Simulation summary

1. hydroxylated α-Al2O3(1-102), with 4.1 terminal OH and 4.1 bridging OH per nm², recoil ejection of Al(OH) from the surface, single trajectory, recoil energy 20.88 eV, whole Al(OH) group kicked along the outward surface normal, 5 Al–O bonds to the surface, group's Al atom 2.26 Å below the topmost atom, 1.22 nm² cell, 0 K: r²SCAN molecular dynamics surface-normal KE of Al(OH) at 53.32 fs 4.25 eV, surface-normal KE of Al(OH) at 65.32 fs 3.34 eV, surface-normal KE of Al(OH) at 80.32 fs 2.63 eV, surface-normal KE of Al(OH) at 95.32 fs 2.35 eV